First-principles data

| crystal | symmetry | theory | mass density [g cm⁻³] | E_coh [eV/atom] | N(EF) [per eV per atom] |
|---|---|---|---|---|---|
| NbO₆Sr₂Zr | C2/m | DFT (r2SCAN) | 5.59 | 6.59 | 0.25 |